- Sc6IrZnO in #216: r²SCAN calculated density 5.54 g/cc, energy relative to competing phases 183 meV per atom, cohesive energy (E_coh) 4.93 eV atom⁻¹, Fermi-level density of states 1.08 per eV per atom